{"formula": "SnSi3CGe3", "sg": "Amm2", "case": "(010) surface, 20.6 Å film", "xc": "DFT (PBEsol)", "remark": "doubtful: the cells may differ in a second way, such as a distortion that only some of them made, so their differences needn't come from the stated change", "DOS within ~0.2 eV of EF [states/eV per atom]": 0.265}
{"formula": "Cs2 Hg1 K2 Sb2", "sg": "R-3m", "case": "(11-20) surface, 12.2 Å film", "xc": "HSE06 hybrid DFT", "average nearest-neighbour interatomic distance [Å]": 3.240, "film thickness measured between the outermost atomic centers [Å]": 9.869, "shortest interatomic distance [Å]": 2.667}
{"formula": "Bi3 La7 N2", "sg": "Cmmm", "xc": "PET-MAD-S 1.6 (machine-learned potential)", "frequency of the lowest Γ-point optical mode (negative values denote imaginary frequencies) [1/cm]": 27.48}
{"formula": "BaCu2Al", "sg": "Pmmn", "case": "(010) surface, 3.5 Å film", "xc": "vdW-DF2", "remark": "doubtful", "DOS within ~0.2 eV of EF [states/eV per atom]": 0.673}
{"formula": "Cu1 Ga1 Hg2 Se4", "sg": "I-42m", "case": "mercury-site antimony, 1 in 8", "xc": "MACE-MPA-0 (machine-learned potential)", "energy of substitution [eV]": 1.14}
{"formula": "theta-Al2Cu", "sg": "I4/mcm", "xc": "r2SCAN meta-GGA", "reflectivity at 589 nm [%]": 68.00, "refractive index n (λ = 589 nm)": 3.372, "imaginary refractive index (589 nm)": 4.799, "refractive index n (λ = 193 nm)": 0.570, "imaginary refractive index (193 nm)": 2.208}
{"formula": "IrNi2InB", "sg": "P2/m", "case": "P substituting for B, 1 in 6", "xc": "r2SCAN meta-GGA", "DOS within ~0.4 eV of EF [states/eV per atom]": 0.443}
{"formula": "Cd5 S4 Se1", "sg": "I-4", "xc": "r2SCAN meta-GGA", "volume per atom [Å^3/atom]": 26.0}
{"formula": "MoSi2-type Au2Al", "xc": "r2SCAN meta-GGA", "lattice parameter along the a axis [Å]": 3.333, "lattice parameter c [Å]": 8.844}
{"formula": "Cu1 Hf1 Zn1", "sg": "P-6m2", "case": "(11-20) surface, 10.7 Å film", "xc": "r2SCAN+SOC", "work function φ [eV]": 4.48}
{"formula": "ZrTa3Ir4Si4", "sg": "Pm", "xc": "vdW-DF-cx", "DOS within ~0.4 eV of EF [states/eV per atom]": 0.415}
{"formula": "In1 Na1 Se1 Te1", "sg": "Cc", "xc": "DFT (PBEsol)", "lattice parameter along the a axis [Å]": 9.892, "b [Å]": 9.924, "lattice parameter c [Å]": 7.181}
{"formula": "Au4 Ca1 Sc1", "sg": "P4/mmm", "case": "gold-site lithium (next to 5 Au, 4 Ca and 1 Sc), 1 in 16", "xc": "r2SCAN meta-GGA", "lattice parameter along the a axis [Å]": 3.609, "lattice parameter c [Å]": 9.051, "mean dopant–neighbour distance over the 10 closest atoms [Å]": 2.973, "change in average atomic volume [%]": -0.177}
{"formula": "Cd1 Se3 Te1 Zn3", "sg": "R3m", "case": "neutral zinc-on-tellurium antisite defect, 32-atom cell", "xc": "EV93", "net spin magnetization integrated over the cell [μB]": 2.001, "highest spin moment of any atom [μB]": 0.217}
{"formula": "copper(I) tetracyanoborate", "sg": "P-43m", "case": "copper-site chlorine, 1 in 4", "xc": "BLYP", "remark": "doubtful: it includes the strain energy of another functional's geometry", "energy of substitution [eV]": 3.41}
{"formula": "Mg2MnIr5B2", "sg": "P4/mbm", "case": "Pd substituting for Ir (4-fold site), 1 in 20", "xc": "vdW-DF2", "remark": "not the ground state", "DOS within ~0.4 eV of EF [states/eV per atom]": 0.376, "degree of spin polarisation around EF [%]": 31.58, "net spin magnetization integrated over the cell [μB]": 12.88, "highest spin moment of any atom [μB]": 3.043}
{"formula": "silicon dioxide", "sg": "P1", "case": "silicon-site tin (site 1 of 4), 1 in 16", "xc": "r2SCAN meta-GGA", "remark": "doubtful: it includes the strain energy of another functional's geometry", "energy of substitution [eV]": 5.07}
{"formula": "In7Sn3", "sg": "P63mc", "case": "Mg substituting for In (6-fold site), 1 in 28", "xc": "DFT-LDA", "DOS within ~0.4 eV of EF [states/eV per atom]": 0.494}
{"formula": "Mg2 Pb5 S5 Se2", "sg": "Cm", "case": "neutral selenium-on-lead antisite defect (site 5 of 5), 42-atom cell, from the pure elements", "xc": "HSE06 hybrid DFT", "remark": "doubtful: it includes the strain energy of another functional's geometry", "defect formation enthalpy ΔHf [eV]": 2.25}
{"formula": "Al1 F6 Lu1", "sg": "Fm-3m", "xc": "r2SCAN meta-GGA", "formation energy per atom [eV/atom]": -4.12}
{"formula": "Sc2IrNi3", "sg": "R-3m", "xc": "r2SCAN meta-GGA", "stiffness matrix element C33 [GPa]": 291.3, "stiffness matrix element C44 [GPa]": 67.50, "Poisson's ratio from the Hill-averaged bulk and shear moduli": 0.326, "speed of sound (longitudinal, polycrystalline) [km s⁻¹]": 5.483, "transverse sound velocity vt of the polycrystalline aggregate [km s⁻¹]": 2.784, "θD from the mean sound velocity [K]": 384.0}
{"formula": "Ru5Co3", "sg": "P3m1", "case": "(11-20) surface, 4.0 Å film", "xc": "r2SCAN meta-GGA", "calculated energy band gap [eV]": 0.00}
{"formula": "Hf1 Nb2 Sn1", "sg": "P21/m", "case": "(0 1 0) surface, 5.4 Å film", "xc": "r2SCAN+D3(BJ)+SOC", "remark": "doubtful: it includes the strain energy of another functional's geometry", "surface energy per unit area [J/m2]": 2.37}
{"formula": "La1 Ni4 Si1", "sg": "Cmmm", "xc": "r2SCAN+rVV10+SOC", "DOS within ~0.4 eV of EF [states/eV per atom]": 0.590}
{"formula": "As1 Mg1 Pd2", "sg": "Pnma", "xc": "HSE06 hybrid DFT", "remark": "doubtful: it includes the strain energy of another functional's geometry", "formation energy per atom [eV/atom]": -0.74}
{"formula": "RhAsS", "sg": "Pmn21", "case": "(010) surface, 9.4 Å film", "xc": "MACE-MPA-0 (machine-learned potential)", "surface energy per unit area [J/m2]": 1.64}
{"formula": "Cu3 In1 Se4", "sg": "I-42m", "case": "(1 0 0) surface, 8.4 Å film", "xc": "HISS", "calculated energy band gap [eV]": 0.00}
{"formula": "TaVGe", "sg": "Imma", "xc": "DFT (PBEsol)", "bulk modulus [GPa]": 205}
{"formula": "tantalum mononitride", "sg": "I41md", "case": "nitrogen-site oxygen, 1 in 18", "xc": "r2SCAN meta-GGA", "energy of substitution [eV]": -0.04}
{"formula": "Al2 Pd5", "sg": "C2/c", "xc": "BEEF-vdW", "DOS within ~0.4 eV of EF [states/eV per atom]": 0.387}
{"formula": "Ca2 Mg5 Y1", "sg": "I4/mmm", "case": "neutral hydrogen interstitial defect, 32-atom cell, from the pure elements", "xc": "MACE-MPA-0 (machine-learned potential)", "defect formation enthalpy ΔHf [eV]": -0.60}
{"formula": "Bi3Sb3S4Te5", "sg": "P1", "xc": "SCAN", "remark": "doubtful: it includes the strain energy of another functional's geometry", "formation energy per atom [eV/atom]": -0.16}